nickel cobalt selenide (NiCo₂Se₄) (space group I4₁/amd, #141), antimony substitutional on selenium, site fraction 1/16 / N12 (remark: doubtful: it includes the strain energy of another functional's geometry) / substitution energy 0.51 eV
intermetallic HfAg, film with its surfaces parallel to the (001) planes, thickness of about 13 Å, with substitution of the outermost Hf by Zr / PBEsol / average nearest-neighbour interatomic distance 2.843 Å / out-of-plane distance between the outermost atoms 11.07 Å / distance from a substituted site to the nearest host atom in the film 2.857 Å
Ag₃PO₄ (space group P1̄, #2), cobalt substitutional on silver (4-fold site), site fraction 1/12 / Hartree-Fock (remark: doubtful: the moment doesn't fit the electron count, so bands are partly filled on this k-mesh) / total spin moment ms of the cell 3 Bohr magnetons / maximum atom-resolved spin moment 2.800 Bohr magnetons
Al₅PAsSb₃ (space group R3m, #160), (112̄0) surface, 4.2 Å slab / HSE12 / calculated minimum vertical band gap 2.690 eV
lutetium copper oxide (Lu₂Cu₂O₅) (space group C2/m, #12) / WC (remark: doubtful: it includes the strain energy of another functional's geometry) / formation enthalpy -2.32 eV per atom
zirconium molybdenum germanide (Zr₂MoGe₂) (space group P4/mbm, #127), (100) surface, 6.8 Å slab / HISS+SOC / calculated band gap 0.00 eV
intermetallic Ti₅In₃ (space group P6₃/mcm, #193) / r2SCAN+SOC / density of states within about 0.4 eV of the Fermi energy 1.073 states/eV per atom
hafnium titanium tin sulfide (HfTiSnS₆) (space group Cm, #8), isolated sheet, 1 ML / HISS / calculated band gap 1.95 eV